DFT results

* hexagonal LuSeF (P-6m2): r2SCAN+D3(BJ) average electronic part of the relative permittivity 6.051, mean long-wavelength refractive index 2.460, signed birefringence (n_ε − n_ω) 0.043
* monoclinic AgAl3 intermetallic (P2_1/m): DFT (PBEsol) electron-phonon resistivity at 300 K 6.9 μΩ cm